Computed values

Gd-Ti-Ir compound GdTi₂Ir₂ (No. 139) / MACE-MPA-0 (machine-learned potential) / ΔE_f: -0.83 eV/atom
alpha-AgGaO2 (R-3m) / PBEsol+D3 (remark: doubtful: it includes the strain energy of another functional's geometry) / ΔE_f: -1.37 eV/atom
MgPd3 (Pmmn) / DFT-HSE06 (remark: doubtful: it includes the strain energy of another functional's geometry) / ΔE_f: -0.61 eV/atom
Nb-Co compound NbCo₂ (No. 227) / PET-OMat-S (machine-learned potential) / ΔE_f: -0.15 eV/atom; vs experiment: formation enthalpy = -13.7 kcal/mol (298 K)
PbSnIn₄Zn₂Sr₂ (No. 99), 1 + 1 superlattice / DFT-PBEsol / ΔE_f: -0.31 eV/atom
strontium trisulfide (No. 41) / DFT-r2SCAN / ΔE_f: -1.22 eV/atom
Au-Al-Zn compound AuAlZn (No. 129), 1 + 1 superlattice / SevenNet-0 (machine-learned potential) / ΔE_f: -0.31 eV/atom
Ru2P2SeS (Pc), 2 + 2 superlattice / DFT-HSE06 / ΔE_f: -0.69 eV/atom
K2ZrTiO6 (Cm), 1 + 1 superlattice / DFT (LDA) (remark: doubtful: it includes the strain energy of another functional's geometry) / ΔE_f: -2.72 eV/atom
L12 Rh₃Ta / DFT-HSE06 / ΔE_f: -0.81 eV/atom
Zr-Ta-Au compound Zr₂TaAu (No. 123) / DFT-r2SCAN / ΔE_f: -0.27 eV/atom
scandium aluminum telluride (ScAlTe₂) (No. 164), 4 + 4 superlattice / r2SCAN+D3(BJ)-ATM / ΔE_f: -0.77 eV/atom
V-Zn-Al-Ga compound VZnAlGa (No. 119), 1 + 1 superlattice / MS2 (remark: doubtful: it includes the strain energy of another functional's geometry) / ΔE_f: -0.19 eV/atom
Co-Ni-Fe-Cu compound CoNiFeCu (No. 25), 1 + 1 superlattice / DFT-PBEsol / ΔE_f: 0.07 eV/atom
CrMnAsP (Pm), 1 + 1 superlattice / DFT (LDA) (remark: doubtful: it includes the strain energy of another functional's geometry) / ΔE_f: -0.44 eV/atom
Ni₂ZrSiGe (No. 107), 3 + 3 superlattice / DFT-PBEsol / ΔE_f: -0.77 eV/atom